- rock salt Zn0.67Mg0.33O with Y on 12.5% of the cation sites and compensating vacancies on 6.25% of the cation sites, stress-free, one quasi-random Zn23Mg16Y6O48 cell: HSE06 on r²SCAN+rVV10 geometries (remark: this method missed its lab check) theoretical band gap (counting any defect levels) 3.8 eV
- polar orthorhombic (Pca21) Hf0.5Zr0.5O2 with Be on 3.12% of the cation sites and compensating vacancies on 1.56% of the O sites, (001) film at +2% biaxial strain, one quasi-random Zr16Hf15BeO63 cell, lowest unconstrained path found for polarization reversal in 32 formula units: HSE06 on r²SCAN+rVV10 geometries theoretical band gap (at the transition state) 5.5 eV
- m-ZrO2 in P21/c with S replacing anions on 1.56% of anion sites, stress-free, Zr32O63S cell: HSE06 (remark: not checked against measurements) theoretical band gap (counting any defect levels) 4.3 eV
- substoichiometric polar Pca2_1 Hf0.5Zr0.5O2 with uncompensated oxygen vacancies occupying 1.56% of the O sublattice, (001) film at +2% biaxial strain, one quasi-random Hf16Zr16O63 cell, uniform polarization reversal with oxygen crossing the cation planes, through Pbcm: HSE06 on r²SCAN+rVV10 geometries theoretical band gap (at the transition state) 2.6 eV
- layered hexagonal GaN alloyed with Li and Hf (12.5% and 25% of the cation sublattice, respectively), flat layers imposed, stress-free, one quasi-random Ga30Hf12Li6N48 cell: HSE06 on r²SCAN+rVV10 geometries (remark: this method missed its lab check) theoretical band gap (counting any defect levels) 2.6 eV
- AlN (wurtzite), Zn content 8.33% and Sn content 8.33% of cation sites, stress-free, one quasi-random Al40Zn4Sn4N48 cell: HSE06 on r²SCAN+rVV10 geometries (remark: this method missed its lab check) theoretical band gap (counting any defect levels) 3.5 eV
- polar orthorhombic (Pca21) ZrO2 with Be on 3.12% of the cation sites and compensating vacancies on 1.56% of the O sites, clamped to the polar phase's (111) plane at -2% biaxial strain, in its own lowest orientation, one quasi-random Zr31BeO63 cell: HSE06 on r²SCAN+rVV10 geometries (remark: not checked against measurements) theoretical band gap (counting any defect levels) 5.1 eV
- monoclinic (P21/c) HfO2 with Lu on 6.25% of the cation sites and compensating vacancies on 1.56% of the O sites, clamped to the polar phase's (111) plane at -2% biaxial strain, in its own lowest orientation, one quasi-random Hf30Lu2O63 cell: HSE06 on r²SCAN+rVV10 geometries (remark: not checked against measurements; the monoclinic phase is strongly distorted) theoretical band gap (counting any defect levels) 5.3 eV
- wurtzite-type ZnS with magnesium substituted on 41.7% of the cation sites, stress-free, one quasi-random Zn28Mg20S48 cell, lowest unconstrained path found for polarization reversal in 48 formula units: HSE06 on r²SCAN+rVV10 geometries theoretical band gap (at the transition state) 3.7 eV